At the MACE-MPA-0 (machine-learned potential) level, GaCuPdBa (R3m, no. 160) shows a shear modulus (Hill average) of 18.96 GPa, a Young's modulus (Hill average) of 49.74 GPa, an elastic constant C11 of 94.04 GPa, an elastic constant C12 of 45.25 GPa, an elastic constant C13 of 14.75 GPa and an elastic constant C33 of 71.69 GPa.
At the r²SCAN level, a C atom occupying a N lattice site (C(N)) (next to 4 Al) in ordered Sc₀.₄Al₀.₆N (Imm2, no. 44) (1 in 25) shows a net spin moment of the cell of 1 μB and a largest spin moment on one atom of 0.445 μB.
According to HSE06+D3(BJ), an As atom occupying a Se lattice site (As(Se)) (site 1 of 3) in ordered GaSe₀.₃₇₅S₀.₆₂₅ (P1, no. 1) (1 in 6) (remark: doubtful) has a substitution energy of 2.2 eV.
According to LDA, Mg4Co3RhSi2 (Amm2) (remark: doubtful: it includes the strain energy of another functional's geometry) has a formation energy of -0.4 eV per atom.
According to PET-OMat-S (machine-learned potential), L10 CuAu has a shear modulus (Hill average) of 28.83 GPa, a Young's modulus (Hill average) of 80.90 GPa, an elastic constant C11 of 162.2 GPa, an elastic constant C12 of 122.7 GPa, an elastic constant C13 of 133.6 GPa and an elastic constant C33 of 147.8 GPa. As measured, CuAu (fcc, Fm-3m) has a Young's modulus of 102.97 GPa (polycrystal).
At the HSE level, a Ga atom occupying a Ge lattice site (Ga(Ge)) in Cs₂GeF₂Cl₄ (I4/mmm, no. 139) (1 in 4) (remark: doubtful) shows a net spin moment of the cell of 1 μB.
At the SOGGA level, RhCr₂N (P6̄m2, no. 187) shows a density of states within about 0.4 eV of the Fermi level of 0.879 states/eV per atom.
At the PET-OMat-S (machine-learned potential) level, Al₂SrTe₄ (P4/nbm, no. 125) (remark: without LO-TO splitting) shows a highest zone-center phonon of 353 cm⁻¹.
According to r²SCAN, Ga substituting for Si (site 2 of 5) in Sn2Si5C6Ge (Cm) (10% Ga) has a lattice constant a of 11.15 Å, a lattice constant b of 3.232 Å, a lattice constant c of 10.12 Å, a mean distance from the doped site to its 3 nearest neighbours of 2.020 Å and a change in volume per atom of 1.183 %.
According to HSE, a neutral missing I atom (v(I)) (site 3 of 4) in cesium tetraiodomercurate(II) (P2₁, no. 4) (28-atom cell) has a calculated widest gap near the Fermi level of 2.278 eV and a calculated gap between filled and empty levels of 0.000 eV.
According to HSE, a (101̄0) slab of ZrPo (P6₃/mmc, no. 194) (9.8 Å film) (remark: doubtful: it includes the strain energy of another functional's geometry) has a surface energy of 0.6 J/m².
According to HSE, an Al atom occupying a Sn lattice site (Al(Sn)) (site 2 of 2) in Sn₃Sb₂Se₆ (P3̄1m, no. 162) (1 in 9) (remark: doubtful) has a density of states within about 0.4 eV of the Fermi level of 0.231 states/eV per atom.
At the GGA-PBEsol level, a (010) slab of orthorhombic zinc germanium nitride (Pna2₁, no. 33) (16.0 Å film) shows a surface energy of 1.8 J/m².
According to r²SCAN, a neutral missing Ti atom (v(Ti)) (site 3 of 3) in ordered Hf₀.₅Ti₂.₅N₂ (P1̄, no. 2) (30-atom cell, from the pure elements) has a formation energy of 3.2 eV.
At the SevenNet-0 (machine-learned potential) level, a neutral missing Ag atom (v(Ag)) in AuAgK₄P₂ (C2/m, no. 12) (32-atom cell, from the pure elements) shows a formation energy of 0.9 eV.
At the r2SCAN+rVV10 level, Ga₆Pd₅NiHf₆ (P6̄, no. 174) (middle pair) shows a density of states within about 0.4 eV of the Fermi level of 0.366 states/eV per atom and an interaction energy of the pair (negative for attraction) of -0.019 eV.
At the GGA-PBEsol level, a (100) slab of ordered ZnS₀.₂Se₀.₄Te₀.₄ (I4̄m2, no. 119) (4.1 Å film) shows an electron affinity of 3.4 eV.
According to HSE, a (001) slab of Co₆Mn₅Si (Immm, no. 71) (17.8 Å film) has a magnetic moment of 2.2 μB per atom.
At the DD-PBE0 level, PbFCl-type CaFCl (under +1.2% of biaxial strain in the (001) plane) shows a calculated widest gap near the Fermi level of 8.848 eV and a calculated gap between filled and empty levels of 8.848 eV.
At the r²SCAN level, a neutral missing Pd atom (v(Pd)) (site 3 of 5) in CuPd₁₄Mn (P4/mmm, no. 123) (32-atom cell, from the pure elements) shows a formation energy of 1.4 eV.
According to GGA-PBEsol, Si₆CSn₃Ge₂ (C2, no. 5) has a density of states within about 0.4 eV of the Fermi level of 0.117 states/eV per atom and an energy of mixing from Si6CGe5 and Si6CSn5 in the C2 structure of 50.48 meV/atom.
At the GGA-PBEsol level, a (010) slab of Al₃NiY (Pnma, no. 62) (6.0 Å film) shows a surface energy of 1.7 J/m².
According to r²SCAN, AuCs₂Br₇ (I4/mmm, no. 139) has a calculated smallest direct gap of 1.453 eV.
At the MS-B86bl level, the (100) surface of BaAgInP2 (C2/m) (12.9 Å film) shows an electron affinity of 2.9 eV.